1. Sr2GaBi4 intermetallic (I4/mmm, #139): r2SCAN+rVV10 Sr 4d projected DOS at the Fermi level (states/eV per Sr atom) 0.20, Ga 4s projected DOS at the Fermi level (states/eV per Ga atom) 0.026, Ga 4p projected DOS at the Fermi level (states/eV per Ga atom) 0.20, Bi 6s projected DOS at the Fermi level (states/eV per Bi atom) 0.028, Bi 6p projected DOS at the Fermi level (states/eV per Bi atom) 0.41
2. CeRhSb (Pnma): r²SCAN avg. Im ε_inter for λ from 800 to 2500 nm 20
3. Y2Zr4Ga3N3 (C2/c): r²SCAN formation enthalpy -1.30 eV/atom
4. yttrium silver silicide Y2AgSi3 (Imm2, #44): r²SCAN elastic stiffness C44 67.1 GPa, elastic stiffness C55 55.8 GPa, elastic stiffness C66 67.1 GPa
5. zirconium cobalt silicide ZrCo2Si2 (I4/mmm, #139): r²SCAN unscreened free-carrier plasma energy ħω_p 4.44 eV, minimum unscreened ħω_p over polarizations 3.73 eV, ħω of the lowest plasmon 19.61 eV, absorptance averaged over the solar spectrum in the opaque limit 46 %, luminous transmittance T_lum for a 10 nm thin film 31 %, hyperbolic bandwidth 0.00 eV
6. Cu2Mn3Ti(PO4)6 (P1, #1): r2SCAN+U elastic stiffness C24 -12.3 GPa, elastic stiffness C25 -8.2 GPa, elastic stiffness C26 15.9 GPa, elastic stiffness C34 -10.9 GPa, elastic stiffness C35 4.5 GPa, elastic stiffness C36 -3.1 GPa
7. CaPd8Zn4 intermetallic (I4/mmm, #139): r²SCAN DOS at EF 0.31 per eV per atom
8. ZrAg5 intermetallic (C2/m, #12): r²SCAN imaginary part of the interband dielectric function at 3 eV 9.3, imaginary part of the interband dielectric function at 5 eV 5.4
9. NiPdCuAl intermetallic (F-43m, #216): r²SCAN Ni–Al nearest-neighbor distance 2.53 angstrom, Ni–Cu nearest-neighbor distance 2.53 angstrom, Pd–Cu nearest-neighbor distance 2.53 angstrom
10. zirconium titanium oxide ZrTi2O (Cmmm, #65): r²SCAN 450 nm reflectance 54 %, 550 nm reflectance 56 %, 633 nm reflectance 58 %, 650 nm reflectance 58 %
11. Rb2TiBr4F2 (I4/mmm, #139): r2SCAN+rVV10 shifted to the HSE06 gap calculated optical absorption onset relative to Eg 0.28 eV, direct-transition absorption onset at α = 10 × 10⁴ cm⁻¹ 3.14 eV, 589 nm absorption coefficient due to k-conserving transitions 0.00 per μm, ideal solar cell efficiency for a 0.5 μm thick absorber with direct absorption only 5.1 %
12. Nd3RuO7 (Amm2): r²SCAN electric field gradient Vzz at Ru 8.26 ×10²¹ V/m², asymmetry parameter of the electric field gradient at Ru 0.07, Ru quadrupolar coupling constant CQ (absolute value) 91.8 MHz, frequency of the uppermost Ru NQR line 27.5 MHz